Computed values

Crystal & Symmetry & Case & Method & Maximum atom-resolved spin moment [μB] \\
\hline
monoclinic Na$_{2}$TiNi$_{2}$S$_{4}$ & C2/m, #12 & (010) surface plane, 5.2 Å film & r²SCAN & 0.991 \\
Cs2NaTiF6 & Fm-3m & (110) surface, 9.3 Å film & r²SCAN & 0.769 \\
tetragonal Mg$_{4}$CuO$_{5}$ & I4/mmm, #139 & (110) surface plane, 4.2 Å film & r²SCAN & 0.660 \\
trigonal MnSbTe & P3m1, #156 & - & HISS & 4.039 \\